Calculated properties

Task: estimate the DFT (r2SCAN) result for an O atom (bonded to 2 Ga and 1 Zn; 3.61 Å from the defect) at interstitial H (charge +1; as a hydroxyl; nearest metals Zn at 2.2 Å, Zn at 2.5 Å, Ga at 2.7 Å, Zn at 2.7 Å and Ga at 2.8 Å) in amorphous Ga-Zn oxide (Ga:Zn = 1:1) (remark: not checked against measurements; a learned potential made the glass; includes a lasting rearrangement of the glass; without the cell's charged background, about 0.2 eV higher per unit of positive charge; with the core hole its sign may differ).
Answer: initial-state O 1s core-level binding energy shift relative to the O average in the defect-free film 0.23 eV and initial-state O 1s core-level binding energy shift relative to the same atom in the defect-free structure -0.14 eV

Q: What does DFT (r2SCAN) give for an O atom (bonded to 2 In and 2 Zn; 3.22 Å from the defect) at interstitial H (charge +1; as a hydroxyl; nearest metals Zn at 2.4 Å, Zn at 2.4 Å, Zn at 2.6 Å, In at 2.6 Å and In at 2.9 Å) in amorphous InZnO_x (In/Zn = 1/3) (remark: not checked against measurements; a learned potential made the glass; without the cell's charged background, about 0.2 eV higher per unit of positive charge; with the core hole its sign may differ)?
A: The initial-state O 1s core-level binding energy shift relative to the O average in the defect-free film is 0.14 eV and the initial-state O 1s core-level binding energy shift relative to the same atom in the defect-free structure is 0.23 eV.